Simulation summary

## reaction IrCp(CO)2* → Ir(cyclo[CCHCHCHCH])(CO)2* + H* on Ir(100)
rev-vdW-DF2 results
remark: this method missed its lab check; an adsorbate's ring lies on the surface, and has nearly left its metal; it probably has a faster way to split
barrier height from the adsorbed reactant to the transition state: 0.69 eV

## Ru(acac)* → Ru(CH3C(O)CHC(CH2)O)* + H* on Ru(10-11), acac: acetylacetonate
r2SCAN+rVV10//rev-vdW-DF2 results
remark: the same calculation in rev-vdW-DF2 missed its lab check; close to its periodic image, so may depend on the cell's size
barrier height from the adsorbed reactant to the transition state: 0.14 eV

## the reaction Ni(CH3NC(CH3)NCH2)* → Ni* + CH3NC(CH3)NCH2* on Al-terminated NiAl(100)
rev-vdW-DF2 results
remark: this method missed its lab check; the saddle has no imaginary mode on a rigid slab; an earlier saddle may be higher
barrier height from the adsorbed reactant to the transition state: 0.83 eV

## the reaction CH3CHC* → CH2CHC* + H* on Si-terminated Mo5Si3(110)
rev-vdW-DF2 results
remark: this method missed its lab check
barrier height from the adsorbed reactant to the transition state: 1.15 eV

## *CH3CHCH → *CH2CHCH + *H on Ni2Al3(10-11) (Al-terminated)
rev-vdW-DF2 results
remark: this method missed its lab check
barrier height from the adsorbed reactant to the transition state: 1.07 eV

## dissociation of adsorbed Si2Cl6 into 2 SiCl3* on Si-terminated NbSi2(10-12) precovered with 3.3 N(CH3)2 nm⁻², supercell area of 1.53 nm²
rev-vdW-DF2 results
remark: this method missed its lab check on clean surfaces' barriers; an adsorbed state may be short-lived; the surface itself rearranges; the layer rearranges into a higher form than its reference, and a lower one may exist; the search may have missed a lower arrangement of the layer; a lower path, on which other bonds change too, may exist; only an estimate, as no saddle converged
barrier height from the adsorbed reactant to the transition state: 1.90 eV

## the reaction SiCl4* → SiCl3* + Cl* on Si-terminated C54-TiSi2(111) precovered with 10.3 Cl per nm², 1.36 nm² cell
r2SCAN+rVV10//rev-vdW-DF2 results
remark: the same calculation in rev-vdW-DF2 missed its lab check on clean surfaces' barriers; the surface itself rearranges; the layer rearranges into a lower form than its reference; an adsorbed state may be short-lived; the layer has a lower arrangement that the search missed; the barrier may be too high, as the path starts above the reactants' lowest state; counts from the reactant's rearranged layer; the top may be too high, as its layer is in a higher form than the reactant's; may include a further rebuilding of the surface; the barrier may be too low, as DFT didn't follow the whole path
barrier height from the adsorbed reactant to the transition state: 2.35 eV

## WO(C2H4)Cl3* fragmentation step giving WOCl3* + C2H4* on an W(110) slab
r2SCAN+rVV10//rev-vdW-DF2 results
remark: the same calculation in rev-vdW-DF2 missed its lab check; only an estimate, as no saddle converged
barrier height from the adsorbed reactant to the transition state: 0.92 eV

## the reaction Al(CH3CH(CH2)CH3)3F* → Al(CH3CH(CH2)CH3)2F* + CH3CH(CH2)CH3* on Al/Ir-terminated IrAl(110)
RPBE//rev-vdW-DF2 results
remark: a bond is so stretched that an adsorbate may be little more than its pieces; the path may not begin at the reactant's pose; DFT didn't follow the whole path
barrier height from the adsorbed reactant to the transition state: 0.96 eV

## reaction [CH3][N]1[SiH]2[N]([CH3])[C]12[CH3]* → [CH3][N]1[Si]2[N]([CH3])[C]12[CH3]* + H* on Ni/Si-terminated NiSi(010) (axes b < a < c)
r2SCAN+rVV10//rev-vdW-DF2 results
remark: the same calculation in rev-vdW-DF2 missed its lab check; a pose with a barely broken bond is lower; it probably has a faster way to split
barrier height from the adsorbed reactant to the transition state: 0.67 eV

## reaction Al(N(CH3)2)3* → Al(N(CH3)2)2* + N(CH3)2* on Al-terminated RuAl(100) precovered with 1.9 chd per nm², 1.61 nm² cell, chd: 1,3-cyclohexadiene
optB88-vdW//rev-vdW-DF2 results
remark: the same calculation in rev-vdW-DF2 missed its lab check on clean surfaces' barriers; the layer rearranges into a higher form than its reference, and a lower one may exist
barrier height from the adsorbed reactant to the transition state: 0.67 eV
E_TS − E(gas-phase reactant): -0.92 eV
transition-state energy relative to that on the clean surface, both referenced to the gas phase: 1.35 eV

## elementary step SiCl4* → SiCl3* + Cl* on the Si termination of Mo3Si(110) at 16.3 nm⁻² O precoverage, supercell area of 1.35 nm²
r2SCAN+rVV10//rev-vdW-DF2 results
remark: the same calculation in rev-vdW-DF2 missed its lab check on clean surfaces' barriers; the surface itself rearranges; the layer rearranges into a lower form than its reference; the barrier may be too high, as the path starts above the reactants' lowest state; counts from the reactant's rearranged layer; the top may be too high, as its layer is in a higher form than the reactant's; the search may have missed a lower arrangement of the layer; may include a further rebuilding of the surface; the barrier may be too low, as DFT didn't follow the whole path; a lower path may have been missed
barrier height from the adsorbed reactant to the transition state: 1.57 eV

## elementary step H2* → 2 H* on the Si-terminated (111) surface of NiSi2 bearing 13.0 preadsorbed Si per nm², supercell area of 1.15 nm²
r2SCAN+rVV10//rev-vdW-DF2 results
remark: the same calculation in rev-vdW-DF2 missed its lab check on clean surfaces' barriers; the surface itself rearranges
barrier height from the adsorbed reactant to the transition state: 0.60 eV
reverse activation barrier from the separately adsorbed products: 1.27 eV
E_TS − E(gas-phase reactant): 0.54 eV

## breakdown of SiI2CH3 already adsorbed on Si/Ti-terminated Ti5Si3(0001) into CH3* and SiI2*
r2SCAN+rVV10//rev-vdW-DF2 results
remark: the same calculation in rev-vdW-DF2 missed its lab check; run without spin, with rev-vdW-DF2's change with spin added; the program warned about an electronic state
barrier height from the adsorbed reactant to the transition state: 1.74 eV

## dissociation of adsorbed HCOOH to adsorbed CHOH and O on Mo(321) with 1.8 preadsorbed acetylacetonate ligands per nm², 1.67 nm² cell, acac: acetylacetonate
RPBE//rev-vdW-DF2 results
remark: the layer has a lower arrangement that the search missed
barrier height from the adsorbed reactant to the transition state: 1.01 eV
reverse activation barrier from the separately adsorbed products: 2.02 eV

## SiH3CH3* → CH3* + SiH3* on tetragonal WSi2(112) (Si-terminated) with 16.9 F/nm² preadsorbed, supercell area of 1.24 nm²
optB88-vdW//rev-vdW-DF2 results
remark: the same calculation in rev-vdW-DF2 missed its lab check on clean surfaces' barriers; the surface itself rearranges; the layer rearranges into a lower form than its reference; the layer has a lower arrangement that the search missed; the barrier may be too high, as the path starts above the reactants' lowest state; counts from the reactant's rearranged layer; the top may be too high, as its layer is in a higher form than the reactant's; may include a further rebuilding of the surface; only an estimate, as no saddle converged
barrier height from the adsorbed reactant to the transition state: 5.73 eV